Calculated properties

Compound  Space group  Functional  ΔE relative to P3221 [meV atom⁻¹]
SiO$_{2}$  P6$_{2}$22, #180  PBE+D3  35.08